Computed values

Calculations on trigonal Zn4Cu2Li3 in P-3m1 with r2SCAN, quasi-harmonic to first order yield a r2SCAN-calculated average linear thermal expansivity at room temperature of 23.8 ppm/°C, a thermodynamic Gruneisen parameter γ_th at room temperature from the r2SCAN meta-GGA of 1.74 and a (∂P/∂T)_V at room temperature (r2SCAN) of 5.00 MPa/K. Calculations on trigonal Ga4Mg7Ba2Rb2F24 in P-3m1 with r2SCAN+rVV10, Reuss's bound at 300 K yield a bulk modulus in the Reuss approximation at room temperature from the r2SCAN meta-GGA of 29.8 GPa. With r2SCAN, we obtain for orthorhombic GaNaTe2 in Cmc21 a maximum electromechanical coupling coefficient k_t² of 3.8 %, a d_33,max of 17.8 pC/N, a piezoelectric coefficient e_33 along the direction of its maximum of 0.31 C m⁻², a maximum effective transverse piezoelectric coefficient e31,f of 0.32 C m⁻², a g_33,max of 198.0 mV m/N and a (e31,f²/ε)_max of 1.2 GPa. Calculations on orthorhombic TaLu3O7 in C2221 with Boltzmann equation in r2SCAN yield a proportion of κ_L due to wave-like phonon tunnelling at room temperature (Boltzmann equation, r2SCAN) of 29.54 %, a ratio of the largest to the smallest principal lattice thermal conductivity at room temperature calculated with r2SCAN of 1.5, a lattice thermal conductivity along the least conductive direction at room temperature (r2SCAN) of 1.81 W m-1 K-1, a mean relative phonon linewidth at room temperature (r2SCAN) of 4.3 % and an isotropic average of the lattice thermal conductivity tensor at room temperature (Boltzmann transport, r2SCAN meta-GGA) of 2.15 W m-1 K-1. Calculations on Zn4In2As3I5 in Amm2 with r2SCAN+rVV10 yield a density of 5.17 g cm⁻³, a decomposition energy (negative if stable) of 15 meV atom⁻¹ and a cohesive energy (E_coh) of 2.52 eV per atom. With r2SCAN+rVV10, we obtain for the (01-13) trigonal BiCs2Te2I surface in P-3m1 a specific surface energy of 0.26 J m⁻². With HSE06 with spin-orbit coupling, we obtain for triclinic Be5La4B11O27F in P1 a calculated E_gap of 7.26 eV. With r2SCAN, we obtain for rhombohedral InAu3O6 in R-3 a density of 10.28 g cm⁻³, a decomposition energy (negative if stable) of 98 meV atom⁻¹ and a cohesive energy (E_coh) of 3.47 eV per atom. With r2SCAN, we obtain for hexagonal W2LuC3 in P63/mmc a formation enthalpy of -0.26 eV per atom. Calculations on hexagonal Ga2HgSe2 in P-6m2 with r2SCAN+rVV10 (remark: with spin-orbit coupling) yield a decomposition energy (negative if stable) of 57 meV atom⁻¹. Calculations on trigonal Zr6AlCaN8 in P3m1 with r2SCAN yield a net magnetization of 0.00 μB/atom. With r2SCAN, we obtain for the (211) surface of SnO in P213 a specific surface energy of 0.39 J m⁻². With r2SCAN, we obtain for the (20-1) monoclinic Zn2I3Br3 surface in C2 a specific surface energy of 0.16 J m⁻². With HSE06, we obtain for monoclinic Al2GaZn4Au3Li10As10 in C2 a V/N of 17.7 Å³ per atom. Calculations on the (010) orthorhombic Bi2Te3 surface in Fddd with r2SCAN yield a specific surface energy of 0.19 J m⁻². With HSE06, we obtain for orthorhombic Cd17Ge2Te17 in Pmm2 a bandgap calculated with spin–orbit coupling (SOC) of 0.79 eV.